We ran r²SCAN+SOC on alpha-zinc phosphide and found that its SOC-induced valence-band spin splitting is 0.00 meV, its VB spin-splitting coefficient α is 0.00 eV Å, its SOC-induced conduction-band spin splitting is 0.00 meV and its conduction-band spin-splitting coefficient α is 0.00 eV Å. When ZrSnO4 [C2/c] is calculated with r²SCAN+SOC, the SOC-induced valence-band spin splitting is 0.00 meV, the VB spin-splitting coefficient α is 0.00 eV Å, the SOC-induced conduction-band spin splitting is 0.00 meV and the conduction-band spin-splitting coefficient α is 0.00 eV Å. We ran r²SCAN+SOC on TiKRbO$_3$ [P2$_1$/m] and found that its SOC-induced valence-band spin splitting is 0.00 meV, its VB spin-splitting coefficient α is 0.00 eV Å, its SOC-induced conduction-band spin splitting is 0.00 meV and its conduction-band spin-splitting coefficient α is 0.00 eV Å. When SnTl$_2$As$_2$Se$_6$ [P-3] is calculated with r²SCAN+SOC, the SOC-induced valence-band spin splitting is 0.00 meV, the VB spin-splitting coefficient α is 0.00 eV Å, the SOC-induced conduction-band spin splitting is 0.00 meV and the conduction-band spin-splitting coefficient α is 0.00 eV Å.